First-principles data

| formula | symmetry | case | functional | remark | average outward displacement of the defect's nearest neighbors [angstrom] | greatest distance moved by any host atom [angstrom] |
|---|---|---|---|---|---|---|
| Bi₂SSc₂Sr₂ | No. 139 | neutral antisite Sr on the Bi sublattice (SrBi), 35-atom supercell | DFT-r2SCAN | - | 0.212 | 0.472 |
| Mo₁₂PtSi₃ | No. 47 | neutral vacant Mo site (VMo) (site 3 of 5), 32-atom supercell | DFT-r2SCAN | - | -0.027 | 0.150 |
| Pd₃Se₂Tl₂ | No. 166 | neutral vacant Tl site (VTl) (8-fold site), 28-atom supercell | DFT-r2SCAN | - | 0.004 | 0.080 |
| ordered Ta₀.₅Nb₀.₅Ru₃ | No. 139 | neutral vacant Ta site (VTa), 32-atom supercell | DFT-r2SCAN | - | -0.101 | 0.149 |
| Cu₂Ru₃TaTi₄ | No. 8 | neutral antisite Ti on the Ru sublattice (TiRu) (next to 3 Ta and 5 Ti), 30-atom supercell | DFT-r2SCAN | - | 0.020 | 0.080 |
| Hf6VSb2 | P31m | neutral V-on-Sb antisite, 27-atom cell | DFT-r2SCAN | - | -0.105 | 0.282 |
| FeNi₈Pt₃ | No. 10 | neutral vacant Ni site (VNi) (site 1 of 5), 24-atom supercell | DFT-r2SCAN | - | -0.015 | 0.060 |
| Ag₃In | No. 12 | neutral vacant Ag site (VAg) (site 1 of 3), 32-atom supercell | DFT-r2SCAN | - | -0.041 | 0.085 |
| CoHfSn | No. 190 | neutral antisite Hf on the Co sublattice (HfCo) (10-fold site), 36-atom supercell | DFT-PBEsol | - | 0.099 | 0.147 |
| Cd₅STe₅Zn | No. 25 | neutral vacant Cd site (VCd) (site 3 of 5), 24-atom supercell | DFT-HSE06 | - | -0.357 | 1.087 |
| Sc2Rh3Ga | P-3m1 | neutral Sc vacancy (site 1 of 3), 36-atom cell | DFT-r2SCAN | - | 0.030 | 0.109 |
| Co₆IrTi | No. 123 | neutral vacant Co site (VCo) (next to 8 Co and 4 Ti), 32-atom supercell | DFT-r2SCAN | doubtful | -0.019 | 0.136 |